Calculated properties

[r2SCAN, from the elastic constants] MgZnS2 in No. 33: longitudinal elastic wave velocity of the polycrystalline aggregate = 5.84 km s⁻¹, transverse elastic wave velocity v_t of the polycrystalline material = 2.94 km s⁻¹, elastic Debye temperature = 354 K
[DFT-r2SCAN] Zn2SiO5 in No. 44: density ρ = 3.65 g/cm³, E_hull (compound itself excluded from the hull) = 115 meV/atom, atomization energy per atom = 4.60 eV/atom
[DFT-r2SCAN] bismuth tantalate (BiTaO4) in No. 52, (0 1 0)-oriented surface: γ_surf = 0.73 J/m2
[DFT-r2SCAN] Sc2GeO5 in C2/c: density ρ = 4.04 g/cm³, E_hull (compound itself excluded from the hull) = 44 meV/atom, atomization energy per atom = 6.34 eV/atom
[Boltzmann equation in r2SCAN] rock-salt barium telluride in No. 225: relative coherence contribution to the lattice thermal conductivity at 300 K (BTE, r2SCAN) = 0.54 %, ratio of maximum to minimum directional lattice thermal conductivity at 300 K from the Boltzmann transport equation with the r2SCAN functional = 1.00, κ_lat along the lowest-conductivity axis (T = 300 K, BTE, r²SCAN) = 8.36 W m-1 K-1, mean fractional phonon linewidth ⟨Γ/ω⟩ at T = 300 K from r²SCAN = 1.0 %, κ_l,avg (300 K, phonon BTE, r2SCAN) = 8.36 W m-1 K-1
[DFT-r2SCAN] zinc-blende indium(III) antimonide: λ (r2SCAN, 0.1 holes/atom) = 0.29, ω_log (r2SCAN, 0.1 holes/atom) = 8.0 meV, superconducting T_c from an anisotropic r2SCAN calculation at a hole concentration of 0.1 per atom = 0.0 K, SC transition temperature (r2SCAN, hole-doped, 0.1 h⁺/atom) = 0.0 K; vs observed: InSb (like A5): superconducting temperature = 4.8 K (metastable, quenched from 170 kbar into liquid N2)
[DFT-HSE06] Al2VO5 in No. 63: ΔH_f = -2.92 eV/atom
[DFT-r2SCAN] ScHf2Sn in No. 63, (0 4 1)-oriented surface: γ_surf = 1.49 J/m2
[DFT-r2SCAN] HfRhSn in No. 190: second-highest principal plasma energy divided by the highest = 0.36, α_sol (flat surface) = 48 %, light transmittance τ_v of a layer of thickness 200 nm under daylight illumination = 0.00 %, negative of the ratio of the real to the imaginary part of the permittivity at 555 nm = 0.00, reflectance R at λ = 555 nm = 51 %, reflectance difference between polarizations at 555 nm = 4 points
[r2SCAN, for the best-conducting or the mean polarisation] Pt5B2 in No. 15 (remark: above a zero of ε1 at 2.59 eV that is too damped to count): lowest plasmon excitation energy (polarization-averaged or polarized along the best-conducting direction) = 21.82 eV
[DFT-r2SCAN] CaZn5 in No. 191, (10-11)-oriented surface: γ_surf = 1.14 J/m2
[r2SCAN+D4] AlGeSe3 in No. 162: atomic volume = 23.6 Å³/atom